First-principles data

Crystal, Symmetry, System, Functional, Result
MgTi4AlC2, P-6m2, on the lattice of MgV4AlC2, DFT (r2SCAN), DOS within ~0.2 eV of EF 0.547 states/eV per atom
NbPd2Cu, P4/mmm, -, WC, DOS within ~0.2 eV of EF 1.887 states/eV per atom; mean carrier speed at the Fermi energy 1.960 10⁵ m/s